First-principles data

When In2SbAs in P-4m2 is calculated with PBE+D3(BJ), the enthalpy of mixing ΔH_mix from the F-43m end members InAs and InSb is 20.66 meV per atom.
We ran HSE on In4Sb3As in P-43m (remark: doubtful: it includes the strain energy of another functional's geometry) and found that its enthalpy of mixing ΔH_mix from the F-43m end members InAs and InSb is 17.48 meV per atom.